DFT results

Compound & Symmetry & Theory & Result & lab value \\
\hline
BaMg$_{2}$F$_{7}$ & Cmmm, orthorhombic & r2SCAN shifted to the HSE06 gap & refractive index at long wavelengths 1.81; electronic permittivity 3.27; refractive index at 589 nm 2.13; birefringence at long wavelengths 0.509; birefringence at 589 nm 1.632; onset of direct absorption at 1 per μm 1.85 eV & - \\
TaNbS$_{4}$ & Pm, monoclinic & r2SCAN+rVV10 shifted to the HSE06 gap & refractive index at long wavelengths 4.43; electronic permittivity 19.6; refractive index at 589 nm 2.83; birefringence at long wavelengths 2.168; birefringence at 589 nm 0.646; onset of direct absorption at 1 per μm 0.65 eV & - \\
Li$_{3}$YSc$_{2}$Te$_{6}$ & C2/m, monoclinic & r2SCAN+rVV10 shifted to the HSE06 gap & refractive index at long wavelengths 2.88; electronic permittivity 8.30; refractive index at 589 nm 3.60; birefringence at long wavelengths 0.202; birefringence at 589 nm 0.665; onset of direct absorption at 1 per μm 2.14 eV & - \\
La$_{2}$BiH$_{2}$I & P$\bar{3}$m1, trigonal & r2SCAN shifted to the HSE06 gap & refractive index at long wavelengths 3.10; electronic permittivity 9.62; refractive index at 589 nm 3.67; birefringence at long wavelengths 0.012; birefringence at 589 nm 0.263; onset of direct absorption at 1 per μm 1.62 eV & - \\
Sr$_{3}$BCNCl$_{2}$ & Pnma, orthorhombic & r2SCAN shifted to the HSE06 gap & refractive index at long wavelengths 2.01; electronic permittivity 4.02; refractive index at 589 nm 2.11; birefringence at long wavelengths 0.191; birefringence at 589 nm 0.273; onset of direct absorption at 1 per μm 2.93 eV & - \\
KHSeO3 & P-1 & r2SCAN shifted to the HSE06 gap & refractive index at long wavelengths 1.71; electronic permittivity 2.92; refractive index at 589 nm 1.73; birefringence at long wavelengths 0.121; birefringence at 589 nm 0.131; Abbe number 42 & - \\
Tl$_{3}$LaY$_{2}$S$_{6}$ & C2/m, monoclinic & r2SCAN+rVV10 shifted to the HSE06 gap & refractive index at long wavelengths 2.57; electronic permittivity 6.59; refractive index at 589 nm 2.75; birefringence at long wavelengths 0.061; birefringence at 589 nm 0.081; onset of direct absorption at 1 per μm 3.17 eV & - \\
tetragonal silver monoiodide & P4/nmm, tetragonal & r2SCAN+rVV10 shifted to the HSE06 gap & refractive index at long wavelengths 2.28; electronic permittivity 5.20; refractive index at 589 nm 2.42; birefringence at long wavelengths 0.084; birefringence at 589 nm 0.082; onset of direct absorption at 1 per μm 2.42 eV & AgI (iodyrite, P63mc): size of the birefringence = 0.01 (single crystal, at 589 nm); AgI (phase not stated): electronic permittivity = 4.9; AgI (wurtzite, P63mc): refractive index = 2.22 \\
RhNaF6 & C2/m & r2SCAN shifted to the HSE06 gap & refractive index at long wavelengths 1.70; electronic permittivity 2.90; refractive index at 589 nm 2.02; birefringence at long wavelengths 0.035; birefringence at 589 nm 0.917; onset of direct absorption at 1 per μm 1.95 eV & - \\
ThMgIr$_{2}$H$_{6}$ & R$\bar{3}$m, rhombohedral & r2SCAN shifted to the HSE06 gap & refractive index at long wavelengths 3.57; electronic permittivity 12.8; refractive index at 589 nm 4.82; birefringence at long wavelengths 0.102; birefringence at 589 nm 0.682; onset of direct absorption at 1 per μm 1.94 eV & - \\
Li$_{4}$VO$_{4}$F & Cc, monoclinic & r2SCAN shifted to the HSE06 gap & refractive index at long wavelengths 1.73; electronic permittivity 2.99; refractive index at 589 nm 1.76; birefringence at long wavelengths 0.022; birefringence at 589 nm 0.024; Abbe number 32 & - \\
W3MoTe8 & P-6m2 & r2SCAN shifted to the HSE06 gap + SOC & refractive index at long wavelengths 3.83; electronic permittivity 14.6; refractive index at 589 nm 4.37; birefringence at long wavelengths 0.793; birefringence at 589 nm 0.768; onset of direct absorption at 1 per μm 1.16 eV & - \\